crystal	symmetry	method	result
Mg3Zr12Zn	P4/mmm	r2SCAN	mean Bader charge (Mg) 1.42 e; mean Bader charge (Zr) -0.24 e; mean Bader charge (Zn) -1.35 e
SnUTe₄	Cmc2₁, orthorhombic	r²SCAN+rVV10	volume 33 Å³/atom
Be₂YbH₆	P1̄, triclinic	HSE06	calculated band gap 1.8 eV
Ir₂TaCa	P4/mmm, tetragonal	r2SCAN	plasma frequency 3.88 eV; rms Fermi velocity 4.58 ×10⁵ m/s; resistivity times mean free path 16.3 ×10⁻¹⁶ Ω m²; lowest plasma frequency 3.58 eV; highest plasma frequency 4.41 eV; resistivity times mean free path along best axis 11.3 ×10⁻¹⁶ Ω m²
ZrCuBa₂Se₅	Cmc2₁, orthorhombic	r²SCAN+rVV10	nearest neighbours (Cu–Se) 2.37 Å; nearest neighbours (Zr–Se) 2.65 Å; nearest neighbours (Ba–Se) 3.15 Å
BiLuRa₂O₆	Fm3̄m, cubic	r2SCAN	formation energy -2.6 eV/atom
VNb	Pm3̄m, cubic	r2SCAN	mean Bader basin volume (Nb) 18.4 Å³; mean Bader basin volume (V) 13.7 Å³
La2CoAuN	P4/mmm	r2SCAN	reflectance (450 nm) 45 %; reflectance (550 nm) 53 %; reflectance (633 nm) 53 %; reflectance (650 nm) 53 %
MnPbCs₂Br₆	P3̄m1, trigonal	r²SCAN+SOC	magnetic anisotropy constant 0.016 MJ/m³; magnetic anisotropy energy 0.036 meV per magnetic atom
MgLi₆H₈	Fm3̄m, cubic	r²SCAN+SOC	r2SCAN gap with the coupling 4.33 eV
CuPt₂Fe₂	C2/m, monoclinic	r2SCAN	mean Bader charge (Fe) 0.72 e; mean Bader charge (Pt) -0.82 e; mean Bader charge (Cu) 0.19 e
RbK2MgCl5	Immm	r²SCAN+rVV10 shifted to the HSE06 gap	refractive index at 589 nm (along a) 1.61; refractive index at 589 nm (along b) 1.60; refractive index at 589 nm (along c) 1.61
InZnPd	I4/mmm, tetragonal	r2SCAN	bulk modulus 98 GPa
NiSrSi₃	I4mm, tetragonal	r2SCAN	mean interband ε2 from 800 to 2500 nm 33
C₁₄H₁₂CuN₆O₂S₂	P1̄, triclinic	r²SCAN+rVV10	formation energy -0.1 eV/atom
Al₆Co₅Fe	Cmmm, orthorhombic	r2SCAN	resistivity times mean free path along worst axis 22.0 ×10⁻¹⁶ Ω m²; spin polarisation of current -12 %
Ru₄MgSi₃	P4/mmm, tetragonal	r2SCAN	volume 13 Å³/atom
Cr₃GaSe₅	C2/m, monoclinic	r2SCAN	volume 22 Å³/atom
IrRhV₂	Amm2, orthorhombic	r2SCAN	bulk modulus 252 GPa
C₉H₉NO₃	P1̄, triclinic	HSE06	calculated band gap 2.5 eV
AlAuLi	P6₃/mmc, hexagonal	r2SCAN	permittivity at 633 nm (ε1) -21; permittivity at 633 nm (ε2) 14
ordered Ca₂ZnGe₁.₂₅Si₀.₇₅O₇	P1, triclinic	r2SCAN	mean electron effective mass 0.44 m_e
Y₃SbTe₂	Immm, orthorhombic	r²SCAN+rVV10	field gradient Vzz (Sb) 3.70 ×10²¹ V/m²; field gradient's asymmetry (Sb) 0.43; quadrupole coupling size (Sb) 48.5 MHz; highest NQR line (Sb) 14.1 MHz; field gradient Vzz (Te) -1.87 ×10²¹ V/m²; field gradient's asymmetry (Te) 0.15
ordered SrZnGe₀.₅Si₀.₅	P6̄m2, hexagonal	r2SCAN	formation energy -0.6 eV/atom